First-principles data

HSE06 run on Cd2Zn2SeTe3 [R3m] finished: V/N = 30.6 Å³/atom
r2SCAN run on Cs3Au2I [#71], -1% uniaxial strain along [001] finished: V/N = 51.9 Å³/atom